First-principles data

DFT-HSE06 run on Cl_O in low-density a-InGaZnO4 (4.75 g/cm³), original O-site coordination: 1 Zn + 2 In at 2.06, 2.07 and 2.09 Å, respectively (remark: a learned potential made the glass; not checked against measurements; one site in one model) finished: reaction energy for filling the oxygen vacancy with ½Cl2 (charge state 0 → +1, Fermi level at the CBM, negative if favorable) = -1.37 eV, reaction energy for filling the oxygen vacancy with ½Cl2 (charge state +2 → +1, Fermi level at the CBM, negative if favorable) = -2.62 eV
r2SCAN ΔSCF on r2SCAN+rVV10 geometries run on bare monoclinic HfO2(-111), surface Hf atom (bonded to 6 O, and to C of the adsorbate; 0.9 Å below the adsorbate-free surface's top heavy atom) beside intact adsorbed AlMe2Cl, coverage 0.76 per nm² (remark: its lab check passed, but had no case like this; less sure for a transition metal in a compound) finished: XPS chemical shift of Hf 4f7/2 from the substrate component = 0.19 eV, Hf 4f7/2 initial-state shift vs. the substrate line = 0.13 eV, Hf 4f7/2 XPS shift due to final-state effects, measured from the substrate's own peak = 0.06 eV
ωB97M-V//ωB97X-D3(BJ) run on the gas-phase ion-pair formation e⁻ + TaI4 → TaI3⁺ + I⁻ + e⁻ (remark: not checked against measurements) finished: 0 K thermochemical limit for the reaction = 7.20 eV
transition-state theory on rev-vdW-DF2 with r2SCAN+rVV10's prefactor run on isolated Ir adatom on W(110) with a 0.5 ML (2×1) overlayer of O occupying threefold hollow sites (remark: the same calculation in r2SCAN+rVV10 missed its lab check on barriers; the prefactor is assumed, and may be tenfold off) finished: single-path hopping rate in the second most favourable direction at 25 °C = 1.7e-29 s⁻¹, single-path hopping rate in the second most favourable direction at 100 °C = 3e-21 s⁻¹, single-path hopping rate in the second most favourable direction at 250 °C = 7.5e-12 s⁻¹, single-path hopping rate in the second most favourable direction at 400 °C = 1.2e-06 s⁻¹